## Ti₅Ru₄Ga in P4/mmm
mBEEF results
theoretical E_gap: 0.00 eV

## Pb2MgCdSn2Se6 in C2
mTASK results
E_onset (α = 10 μm⁻¹): 1.967 eV
reflectance at 589 nm: 39.70 %
refractive index at 589 nm: 4.247
extinction coefficient at 589 nm: 0.801
refractive index at 193 nm: 1.159
extinction coefficient at 193 nm: 1.726

## (100)-oriented CaMgSi₂P₄ surface in I-4, d_slab = 15.8 Å
HSE06 results
conduction band minimum below the vacuum level: 4.42 eV

## AsNbO₄ in P-1, neutral antisite Nb on the As sublattice, 36 atoms per supercell, pure elements as reference
HSE06+D3(BJ) results
remark: doubtful: it includes the strain energy of another functional's geometry
E_form: -0.61 eV

## TiTa5W6 in C2/m, neutral W vacancy (next to 6 Ta and 2 Ti), 24-atom cell, from the pure elements
HSE06 results
remark: doubtful: it includes the strain energy of another functional's geometry
E_form: 3.37 eV

## (11-20)-oriented Sr₃SSe₂ surface in P-3m1, d_slab = 8.7 Å
LDA results
conduction band minimum below the vacuum level: 1.88 eV

## (010)-oriented ScAgSnS₃ surface in Cmcm, d_slab = 20.5 Å
r2SCAN results
ionization potential (IP): 5.23 eV

## (001)-oriented Ir₂RhAl₈ surface in Immm, d_slab = 11.4 Å
SOGGA results
theoretical E_gap: 0.00 eV